DFT results

1. am-InGaZnO₄, O atom (bonded to 1 In, 1 Ga and 1 Zn; 3.93 Å from the defect) at an O vacancy (charge +2; the missing O was bonded to 1 In and 2 Ga; nearest metals In at 2.1 Å, Ga at 2.6 Å, Ga at 2.7 Å, Ga at 2.8 Å and Zn at 3.0 Å): LAK on r²SCAN geometries (remark: such values missed their lab check; a learned potential made the glass; includes a lasting rearrangement of the glass; the sign means little, as η is near 1) ¹⁷O NMR quadrupolar coupling parameter C_Q -4.01 MHz